First-principles data

With PBE0, we obtain for neutral V_Cl in Cs4PCl (Pmc21) (24-atom supercell) (remark: doubtful: the run may have ended in a false, metastable or unconverged electronic or spin state) a calculated widest gap near the Fermi level of 0.632 eV, a calculated gap between filled and empty levels of 0.632 eV and a largest spin moment on one atom of 0.228 μB.
Calculations on neutral V_Zn in chalcopyrite ZGP (40-atom supercell) with PBEsol yield a largest spin moment on one atom of 0.000 μB.
Calculations on neutral V_Al (next to 6 Al and 8 Ru) in Al6CuRu5 (Cmmm) (relative to the pure elements, supercell of 24 atoms) with WC (remark: doubtful: it includes the strain energy of another functional's geometry) yield a formation energy of 4.6 eV.
Calculations on the (100) surface plane of C49-titanium disilicide (7.1-Å-thick slab) with LDA yield a surface energy of 2.4 J/m2.
Calculations on the (11-20) surface plane of GaCu2ScO4 (P-3m1) (4.6-Å-thick slab) with r²SCAN yield a surface energy of 1.2 J/m2.
Calculations on a 2D sheet of Sn3CdO4 (Amm2) (1-layer) with PBE+D3(BJ) (remark: doubtful) yield an ionization potential of 5.1 eV.
Calculations on the (001) surface of γ-SnF2 (P41212) (8.2 Å film) with PET-MAD-S 1.6 (machine-learned potential) yield a surface energy of 0.1 J/m2.
Calculations on a 2D sheet of SnZrSe4 (C2/m) (4 monolayers) with vdW-DF-cx yield a work function of 5.9 eV.
Calculations on the (110) surface plane of alpha-tantalum metal (7.0-Å-thick slab) with PW91 (remark: doubtful: it includes the strain energy of another functional's geometry) yield a surface energy of 2.3 J/m2. Measurements on Ta (Im-3m) find a mean surface energy of 2.5 J/m² (solid-vapor, at the melting point).
Calculations on GaIn3P2As2 (R3m) with r²SCAN yield a lattice constant a of 4.171 Å and a lattice constant c of 40.90 Å.
With r²SCAN, we obtain for neutral Cd_i in CdZnMg5Se7 (Imm2) (28-atom supercell) a largest shift of a host atom of 2.985 Å.
Calculations on a 2D sheet of lead oxalate (P-1) (2 monolayers) with rev-vdW-DF2 yield an ionization potential of 5.9 eV.